DFT results

a free-standing (011) film of 8 cation layers cut from polar orthorhombic (Pca21) HfO2, polar axis c, with 2 H2O taken up on each face per 37 Å² cell by LDA on r²SCAN+rVV10 geometries (remark: the same calculation in r2SCAN+rVV10 missed its lab check; includes the effect of the field from its faces' net charge; rough, as the bare film leaves this phase) -> energy change from the bare film (per H2O taken up, negative if favorable) -1.574 eV
isolated slab with 8 metal-atom layers built from bulk ferroelectric Pca21 Hf0.5Zr0.5O2 in the (011) orientation, polar axis c, Hf and Zr in alternate planes, at +3% biaxial strain, with 1 × (OH⁻ added on the positive face and H⁺ added on the negative face) per 40 Å² cell by LDA on r²SCAN+rVV10 geometries (remark: not checked against measurements; rough, as the bare film leaves this phase) -> energy change from the bare film (per pair of charges put on the faces, taking up H2O, negative if favorable) -1.223 eV
a free-standing (001) film of 6 cation layers cut from polar orthorhombic (Pca21) ZrO2, polar axis c, with 3 H2O taken up on each face and 1 × (H⁺ taken off on the positive face and H⁺ added on the negative face) per 27 Å² cell by LDA on r²SCAN+rVV10 geometries (remark: not checked against measurements; rough, as the bare film leaves this phase) -> energy change from the bare film (per cell, taking up H2O, negative if favorable) -10.100 eV
a free-standing (0001) film of 3 cation layers cut from wurtzite (P63mc) AlN, 2×2 cell, with 3 × (OH⁻ added on the positive face and H⁺ added on the negative face) per 33 Å² cell by one-shot HSE06 on r²SCAN+rVV10 orbitals and geometries (remark: not checked against measurements; rough, as the bare film leaves this phase) -> energy change from the bare film (per pair of charges put on the faces, taking up H2O, negative if favorable) -2.555 eV